Calculated properties

amorphous InGaZnO4 of low density (4.75 g/cm³), O atom (bonded to 1 In, 2 Ga and 1 Zn; to 1 In and 2 Ga without the defect; 2.88 Å from the defect) at an O vacancy holding one H (charge +1; as H on metal; the missing O was bonded to 1 In and 2 Ga; nearest metals In at 2.0 Å, Ga at 2.7 Å, Ga at 2.9 Å, Zn at 3.2 Å and Zn at 3.3 Å) / HSE06 on r2SCAN geometries (remark: such values missed their lab check; a learned potential made the glass; includes a lasting rearrangement of the glass) / quadrupole coupling C_Q of ¹⁷O: -3.83 MHz